DFT results

HSE06 predicts that a neutral aluminum self-interstitial in AlIn₂Zr in #139 (supercell size: 36 atoms) has an electronic DOS in a window of about ±0.4 eV centered on the Fermi energy of 0.223 states/eV per atom. r2SCAN+D3(BJ) gives sulfur-site bismuth in Br₅Cs₂NbS in #107 (on 1 of 4 sublattice sites) a total spin moment ms of the cell of 1 μ_B and a largest local spin magnetic moment μ_spin of 0.486 μ_B. GGA-PBEsol gives the AsClCu₂(112̄0) surface in #156 (5.0 Å thick film) an E_vac − E_CBM of 4.64 eV. MACE-MPA-0 (machine-learned potential) predicts that AlAu₃CuGa₃Zr₄ in #160 has a vt (polycrystal) of 2.086 km/s and a θD^el of 255.5 K.